TcSbAs23Te23Se24 (P1); r2SCAN+rVV10; average volume per atom: 28.7 A^3/atom
PbNiO2 (Imma); r2SCAN; average volume per atom: 13.3 A^3/atom
ScAl3C3 (P63/mmc), (20-21) surface; r2SCAN (remark: may be polar); E_surf: 2.17 J m⁻²
RhIr3GaGe3 (rhodium iridium gallium germanide) (Pm); PBEsol; ΔE_f: -0.36 eV atom⁻¹
intermetallic Ta4Ni3Os3Rh2(0 0 1) surface (Pm), no spin; r2SCAN; E_surf: 2.69 J m⁻²
MgZnSnO4 (magnesium zinc tin oxide) (P4122), (0 0 1) surface; r2SCAN; E_surf: 1.29 J m⁻²
Pb2Mn5O12 (lead manganese oxide) (C2/m); r2SCAN+U+rVV10; crystallographic density D_x: 5.89 g/cm³; ΔE vs. competing phases: 9 meV atom⁻¹
Mg3WO6 (magnesium tungsten oxide) (R3); a switching path (energies and Berry phases in r2SCAN); theoretical polarization switching field: 57.7 MV/cm
LiCaCuZrF8 (I-4); r2SCAN+U, scaled to measurement; Mn²⁺ luminescence energy from r2SCAN+U: 2.54 eV
PbAu7TcSb7F48 (P-1); r2SCAN+rVV10; crystallographic density D_x: 6.08 g/cm³; atomisation energy per atom: 3.58 eV atom⁻¹
NaCuHgHfO4 (P-1); HSE06; calculated smallest direct band-gap energy E_g,dir: 3.07 eV; crystallographic density D_x: 7.57 g/cm³; ΔE vs. competing phases: 121 meV atom⁻¹
W7N8 (tungsten nitride) (P63/mmc); r2SCAN; average volume per atom: 10.4 A^3/atom